Calculated properties

compound	space group	method	elastic stiffness constant C15 [GPa]
F1 K1 O6 Te3	R-3	DFT (r2SCAN)	2.6